DFT results

MgZn₇Se₈ in F-43m, #216, Ta_Mg center, ordered phase of the alloy / r²SCAN (remark: the spin is unsure) / number of unpaired electrons (q = +3): 0.0 / number of unpaired electrons (q = +2): 1 / number of unpaired electrons (q = +1): 2 / Ta local moment for q = +2 (PAW sphere): 0.68 μ_B / Ta local moment for q = +1 (PAW sphere): 1.28 μ_B
ZrSiO₄ in I4₁/amd, #141, Clᵢ center / r²SCAN (remark: the spin is unsure; a lower state may be missing) / number of unpaired electrons (q = +4): 1 / number of unpaired electrons (q = +3): 0.0 / number of unpaired electrons (q = +1): 0.0 / number of unpaired electrons (q = -1): 0.0 / number of unpaired electrons (q = -2): 1 / Cl local moment for q = +4 (PAW sphere): 0.28 μ_B
rhombohedral Bi₂Se₃ in R-3m, #166, Taᵢ center / r²SCAN+rVV10 (remark: the spin is unsure; a lower state may be missing) / number of unpaired electrons (q = +5): 0.0 / number of unpaired electrons (q = +4): 1 / number of unpaired electrons (q = +3): 2 / Ta local moment for q = +4 (PAW sphere): 0.56 μ_B / Ta local moment for q = +3 (PAW sphere): 1.01 μ_B
MgZnO₂ in Pmc2₁, #26, Cᵢ center, ordered phase of the alloy / r²SCAN (remark: the spin is unsure; a lower state may be missing) / number of unpaired electrons (q = +4): 0.0 / number of unpaired electrons (q = +2): 0.0 / number of unpaired electrons (q = +1): 1 / number of unpaired electrons (q = 0): 2 / C local moment for q = +1 (PAW sphere): 0.26 μ_B / C local moment for q = 0 (PAW sphere): 0.58 μ_B
Ga₃AlP₄ in P-43m, #215, W_Al center, ordered phase of the alloy / r²SCAN (remark: the spin is unsure) / number of unpaired electrons (q = +1): 2 / number of unpaired electrons (q = 0): 1 / number of unpaired electrons (q = -1): 0.0 / W local moment for q = +1 (PAW sphere): 1.47 μ_B / W local moment for q = 0 (PAW sphere): 0.75 μ_B
HfZrO₄ in Cmmm, #65, Pt_Zr center / r²SCAN (remark: the spin is unsure) / number of unpaired electrons (q = +2): 2 / number of unpaired electrons (q = +1): 1 / number of unpaired electrons (q = 0): 0.0 / number of unpaired electrons (q = -1): 1 / number of unpaired electrons (q = -4): 0.0 / Pt local moment for q = +2 (PAW sphere): 0.62 μ_B
InAlP₂ in P-4m2, #115, Pdᵢ center / r²SCAN (remark: the spin is unsure; a lower state may be missing) / number of unpaired electrons (q = +1): 1 / number of unpaired electrons (q = 0): 0.0 / Pd local moment for q = +1 (PAW sphere): 0.22 μ_B
Ge₄SeS₃ in P-1, #2, Ti_Ge center, chemically ordered alloy, 2i site, 3 S neighbors, mean bond length 2.44 Å / r²SCAN+rVV10 (remark: the spin is unsure) / number of unpaired electrons (q = +2): 0.0 / number of unpaired electrons (q = +1): 1 / number of unpaired electrons (q = 0): 2 / number of unpaired electrons (q = -2): 2 / Ti local moment for q = +1 (PAW sphere): 0.88 μ_B / Ti local moment for q = 0 (PAW sphere): 1.40 μ_B
monoclinic HfO₂ in P2₁/c, #14, Rh_Hf center / r²SCAN (remark: the spin is unsure) / number of unpaired electrons (q = -5): 0.0
Mg₃CdTe₄ in P-43m, #215, Pd_Mg center, ordered phase of the alloy / r²SCAN+rVV10 (remark: the spin is unsure) / number of unpaired electrons (q = -1): 1 / number of unpaired electrons (q = -2): 0.0 / Pd local moment for q = -1 (PAW sphere): 0.51 μ_B
InAl3As4 in P-43m, Ge on As's site, an ordered alloy / r²SCAN / number of unpaired electrons (q = 0): 1 / number of unpaired electrons (q = -1): 0.0 / Ge local moment for q = 0 (PAW sphere): 0.19 μ_B
rhombohedral LaAlO₃ in R-3c, #167, F_O center / r²SCAN / number of unpaired electrons (q = +1): 0.0 / number of unpaired electrons (q = 0): 1
zinc-blende ZnS, Hf_Zn center / r²SCAN (remark: the spin is unsure) / number of unpaired electrons (q = +2): 0.0 / number of unpaired electrons (q = +1): 1 / number of unpaired electrons (q = 0): 2 / Hf local moment for q = +1 (PAW sphere): 0.59 μ_B / Hf local moment for q = 0 (PAW sphere): 1.07 μ_B
Ga₇AlAs₈ in F-43m, #216, Cr_Ga center, chemically ordered alloy, 4a site, 4 As neighbors, mean bond length 2.46 Å / r²SCAN / number of unpaired electrons (q = +1): 2 / number of unpaired electrons (q = 0): 3 / number of unpaired electrons (q = -1): 4 / Cr local moment for q = +1 (PAW sphere): 2.62 μ_B / Cr local moment for q = 0 (PAW sphere): 2.97 μ_B / Cr local moment for q = -1 (PAW sphere): 3.25 μ_B
MgAl2O4 spinel in Fd-3m, interstitial Fe / r²SCAN (remark: a lower state may be missing) / number of unpaired electrons (q = +3): 5 / number of unpaired electrons (q = +2): 4 / number of unpaired electrons (q = +1): 3 / number of unpaired electrons (q = 0): 2 / number of unpaired electrons (q = -1): 1 / Fe local moment for q = +3 (PAW sphere): 4.08 μ_B
InAl₃P₄ in P-43m, #215, vanadium dopant on an In site, ordered phase of the alloy / r²SCAN / number of unpaired electrons (q = +1): 1 / number of unpaired electrons (q = 0): 2 / number of unpaired electrons (q = -1): 3 / V local moment for q = +1 (PAW sphere): 1.16 μ_B / V local moment for q = 0 (PAW sphere): 1.88 μ_B / V local moment for q = -1 (PAW sphere): 2.33 μ_B
Aurivillius-phase SrBi2Ta2O9 in Cmc21, Fe on Ta's site / r²SCAN / number of unpaired electrons (q = 0): 3 / number of unpaired electrons (q = -1): 4 / number of unpaired electrons (q = -2): 5 / number of unpaired electrons (q = -3): 4 / Fe local moment for q = 0 (PAW sphere): 2.40 μ_B / Fe local moment for q = -1 (PAW sphere): 3.34 μ_B
alpha-As2Te3 in C2/m, interstitial Mn / r²SCAN+rVV10 (remark: a lower state may be missing) / number of unpaired electrons (q = +2): 5 / number of unpaired electrons (q = 0): 5 / Mn local moment for q = +2 (PAW sphere): 4.24 μ_B / Mn local moment for q = 0 (PAW sphere): 4.16 μ_B
ScAl₇N₈ in Cm, #8, Nb_Al center, chemically ordered alloy, 2a site, 4 N neighbors, mean bond length 1.91 Å / r²SCAN (remark: the spin is unsure) / number of unpaired electrons (q = +2): 0.0 / number of unpaired electrons (q = +1): 1 / number of unpaired electrons (q = 0): 2 / number of unpaired electrons (q = -1): 1 / number of unpaired electrons (q = -2): 0.0 / Nb local moment for q = +1 (PAW sphere): 0.71 μ_B
Al₈SbAs₇ in F-43m, #216, Fe_Al center, ordered-alloy host, Wyckoff position 16e, coordinated by 3 As and 1 Sb (mean bond length 2.49 Å) / r²SCAN / number of unpaired electrons (q = 0): 5 / number of unpaired electrons (q = -1): 4 / Fe local moment for q = 0 (PAW sphere): 3.56 μ_B / Fe local moment for q = -1 (PAW sphere): 3.26 μ_B
Al₂SbAs in P-4m2, #115, Ta_Al center, ordered phase of the alloy / r²SCAN+rVV10 (remark: the spin is unsure) / number of unpaired electrons (q = +2): 0.0 / number of unpaired electrons (q = +1): 1 / number of unpaired electrons (q = 0): 2 / Ta local moment for q = +1 (PAW sphere): 0.67 μ_B / Ta local moment for q = 0 (PAW sphere): 1.23 μ_B